Computed values

## Ge(111) whose top-layer Ge atoms each carry one Br, etch step (*Ge)2GeBr2 + HCl(g) → (*Ge)GeBr2Cl + *GeH (HCl breaking the Ge-Ge back bond; once the site has reacted with 1 Br2), 1.25 nm² slab cell
HSE06-D3(BJ)//r2SCAN+rVV10 results
remark: not checked against measurements; an adsorbed atom starts beneath the surface; includes the strain of a crowded layer; other bonds change too; the path was followed in a higher electronic state
reaction energy (from the separated reactants to the product): -1.39 eV

## the reaction CH3CH2I* → C2H5* + I* on Ru(0001) precovered with 3.1 Me-amd per nm², 1.59 nm² cell, Me-amd: N,N'-dimethylacetamidinate
RPBE//rev-vdW-DF2 results
remark: not checked against measurements
reaction energy (each species adsorbed separately): -1.04 eV

## reaction SiH2I2* → SiH2I* + I* on Si-terminated MnP-type RhSi(011) (axes b < a < c) precovered with 8.2 I per nm², slab cell with a surface area of 1.58 nm²
r2SCAN+rVV10//rev-vdW-DF2 results
remark: not checked against measurements; the layer rearranges into a higher form than its reference, and a lower one may exist; an adsorbed state may be short-lived
reaction energy (each species adsorbed separately): 2.03 eV

## bond scission of adsorbed HCOOH that gives COOH* and H* on rhodium (100)
r2SCAN+rVV10//rev-vdW-DF2 results
remark: not checked against measurements
reaction energy (each species adsorbed separately): -1.00 eV

## borophosphosilicate glass with three B and two P to 14 Si (modelled as Si28B6P4O75), reaction P-O + HCl → P-Cl + H-O of one molecule with one P-O bond, at one 1.56 Å bond picked as typical, with the attacked P bonded to 4 O, and the leaving O to 1 P and 1 Si at an angle of 138° to the bond
r2SCAN+rVV10 results
remark: this method missed its lab check on reaction energies; the glass is a bond-switching model
reaction energy (from the free gas and the empty glass, negative if favourable): 0.55 eV

## reaction Si(CH3)2(N(C(CH3)(NCH(CH3)2))(CH(CH3)2))* → Si(CH3)(N(C(CH3)(NCH(CH3)2))(CH(CH3)2))* + CH3* on Co(0001)
optB88-vdW//rev-vdW-DF2 results
remark: not checked against measurements
reaction energy (each species adsorbed separately): -0.13 eV

## a-SiOCN (11 at.% H, Si40O40N18C10H14 supercell), reaction Si-N + CH3OH → Si-OCH3 + H-N of one molecule with one Si-N bond, one 1.74 Å bond picked for low TS energy and forming Si–N–Si angles of 110° and 115°, with 1 O and 3 N on the attacked Si and 3 Si on the leaving N
rev-vdW-DF2 on r2SCAN+rVV10 geometries results
remark: the same calculation in r2SCAN+rVV10 missed its lab check on reaction energies; the glass is a bond-switching model; the attacked bond doesn't fully break
reaction energy (from the free gas and the empty glass, negative if favourable): -0.19 eV

## alpha-cristobalite SiO2 (101) surface, single silanol coverage 4.9 /nm², reaction O-Zr(C5H5)(NMe2)2* + O3 → O-Zr(C5H5)(NMe2)(NMeCH2-OOOH)* (oxidant's insertion; following O-H* + ZrCp(NMe2)3 → O-Zr(C5H5)(NMe2)2* + HNMe2; the grafted Zr is bonded to one O of the surface), in-plane supercell area 1.63 nm²
rev-vdW-DF2//r2SCAN+rVV10 results
remark: not checked against measurements
reaction energy (from the separated reactants to the product): -2.38 eV